Crystal, Symmetry, Method, net magnetization [Bohr magnetons per atom]
Mg13O14, #148, r²SCAN, 0.00
LaSr2N2, #166, vdW-DF-cx, 0.00
LaSbS3, #11, r2SCANh, 0.00
SnIn2ZnP4, #82, r2SCAN+rVV10, 0.00